Calculated properties

PBEsol on HSE06 geometries run on elemental silicon, Zn at a substitutional site (Zn_{Si}), charge -1, spin 1/2, about Cs symmetry, nucleus: Si with 4 Si at 2.35 to 2.36 Å, 3.8 Å from the atom with the most spin finished: atomic spin population (Voronoi partitioning) = 0.026 electrons
GGA-PBEsol run on Al2 La1 [Fd-3m], Cl replacing La (Cl_{La}) (remark: not checked against measurements) finished: relative formation energy of Cl (most stable site = 0) under extreme Al-rich conditions, at which a native defect forms at no energy cost = 0.00 eV, relative formation energy of Cl (most stable site = 0) under extreme La-rich conditions, at which a native defect forms at no energy cost = 1.58 eV, relative formation energy of Cl (most stable site = 0) at chemical potentials midway between the two limits = 0.00 eV
r2SCAN-D4//ωB97X-D3(BJ) run on gas-phase dissociative ionization e⁻ + Co(CO)2(NO)(NCMe) → Co(CO)2(NCMe) + NO⁺ + 2 e⁻, NCMe: acetonitrile (remark: not checked against measurements) finished: 0 K thermochemical threshold energy = 12.00 eV
RPBE on rescaled rev-vdW-DF2 geometries run on single S-for-Si substitution 3.0 Å under the mixed Co–Si termination of CoSi(100) (remark: the same calculation in rev-vdW-DF2 missed its lab check on pure metals; the clean slab may be magnetic) finished: substitutional formation energy E_f (μ_S from gaseous H2S minus H2, μ_Si from bulk solid Si) = 2.31 eV
PBE0-D3(BJ)/SMD//B3LYP-D4 run on Si nitride Si-N scission by H3PO4 (SiH(OH)2-NHSiH3 cluster, aqueous phase), 3 further explicit waters, etchant at 1 mol/L, an alternative to the lowest path found, associative path (remark: this method missed its lab check; ωB97M-V's Si-N barriers are far below those from measured etch rates) finished: largest free energy barrier at 25 °C measured from the reactants or any preceding minimum = 45.0 kJ/mol
r2SCAN with HSE06 band edges + a polaron self-interaction correction run on cubic SrTiO3 [Pm-3m], Mo on Ti's site (remark: less sure for a partly filled d or f shell; a charge may not be stable; the host's gap is unsure) finished: E(+2/+1) - E_VBM = 2.56 eV, E_CBM - E(+2/+1) = 0.77 eV
ωB97M-V with measured sublimation enthalpies and rev-vdW-DF2's formation energy of the solid run on reaction Co(iPr-dad)2(g) + Al(C2H5)3(g) → CoAl(s) + 9 C2H4(g) + 4 HCN(g) + 7/2 H2(g), iPr-dad: 1,4-diisopropyl-1,4-diazabutadiene (remark: this method missed its lab check) finished: enthalpy of reaction at 298 K = 10.43 eV
scalar-relativistic CCSD(T) run on pair of neutral Sc atoms in vacuum, lowest electronic state found, relative to the separate atoms (remark: not checked against measurements) finished: interaction energy at a separation of 1.2 Å = 35.72 eV, interaction energy at a separation of 1.3 Å = 23.83 eV, interaction energy at a separation of 1.4 Å = 15.61 eV, interaction energy at a separation of 1.5 Å = 10.06 eV, interaction energy at a separation of 1.6 Å = 6.300 eV, interaction energy at a separation of 1.8 Å = 2.287 eV
r²SCAN run on amorphous phase of In-Ga-Zn-O with 5:1:3 cation stoichiometry, O atom (bonded to 2 In and 1 Zn; to 2 In and 2 Zn without the defect; 2.92 Å from the defect) at an O vacancy holding two H (charge 0; as two H on metals; the missing O was bonded to 3 In and 1 Zn; nearest metals In at 1.9 Å, In at 2.5 Å, In at 2.5 Å, Zn at 2.6 Å and In at 3.6 Å) (remark: such values missed their lab check; a learned potential made the glass) finished: ¹⁷O C_Q = 4.92 MHz, asymmetry parameter η of the electric field gradient tensor = 0.26
r²SCAN run on gallium zinc oxide (amorphous, 1 Ga per 2 Zn), O atom (bonded to 1 Ga and 3 Zn; 3.66 Å from the defect) at an O vacancy holding one H (charge -1; as H on metal; the missing O was bonded to 4 Zn; nearest metals Zn at 1.6 Å, Zn at 1.8 Å, Zn at 1.9 Å, Zn at 2.1 Å and Zn at 2.9 Å) (remark: such values missed their lab check; a learned potential made the glass; it may ionize in a larger cell; metals trap two of the electrons, and in HSE06 such forms are almost never as stable as charge +1) finished: ¹⁷O C_Q = -3.84 MHz, asymmetry parameter η of the electric field gradient tensor = 0.24
r2SCAN+rVV10 run on initially bare Cu(111), after adsorbing 6.1 Cl per nm², 0.66 nm² cell (remark: this method missed its lab check on level shifts) finished: electronic work function = 5.36 eV, ΔΦ relative to the unmodified surface = 0.41 eV
r2SCAN+rVV10 run on one Pd atom on free-standing graphene with a six-atom hole (one ring) whose 6 rim atoms each carry one H, where it lands, in a periodic sheet of 72 atoms finished: E_vac − E_F on the atom's side = 3.92 eV
optB88-vdW//rev-vdW-DF2 run on adsorbed PF3 on Ir(111) (remark: the same calculation in rev-vdW-DF2 missed its lab check on binding energies) finished: Gibbs adsorption energy within the harmonic approximation at 200 °C and 10 Pa = -0.65 eV, Gibbs adsorption energy within the harmonic approximation at 300 °C and 10 Pa = -0.40 eV, Gibbs adsorption energy within the harmonic approximation at 400 °C and 10 Pa = -0.15 eV
r2SCAN-D4//rev-vdW-DF2 run on gaseous InC9H23N2O in the saturated vapor over solid In2(C7H17N2O)2(Me)4 (C7H17N2O has SMILES CN(C)CC([O-])CN(C)C), molecular crystal, space group P-1, 1 formula unit per primitive cell, an ordered model of a disordered crystal (remark: the same calculation in rev-vdW-DF2 missed its lab check on differences between like compounds; melting and decomposition are ignored; this method overstates metal-organics' vapor pressures, on average over tenfold; a very soft mode may overstate the entropy and pressure) finished: vapor mole fraction y_i at P_sat = 1 Torr = 0.0013
PBEsol on r2SCAN+rVV10 geometries run on 180° domain wall on (100) in ferroelectric orthorhombic Pca2_1 ZrO2 with La substituted for Zr at the wall, with the tetragonal pattern reversed and the polar layers in register, charge -1, defect at (0, 0, 0) of the non-polar parent's cell, one defect per 51 Å² of wall (remark: not checked against measurements; uncorrected for its images' field, which can attract the wall) finished: binding energy of the defect to the domain wall, positive for attraction = 0.334 eV, absolute energy difference between the two domains = 0.001 eV
r²SCAN run on gallium monoarsenide [F-43m], ordered C-for-Ga substitution (1 per 8 Ga sites), neutral Ga7CAs8 cell of symmetry F-43m, in tension along [111], other stresses relaxed (remark: the structure may change to another form before the highest stress; run without spin, though a magnetic state lies lower at the highest stress) finished: transverse strain ε_⊥ orthogonal to [1-10] and the load under an applied tensile strain of 22.5% = -1.8 %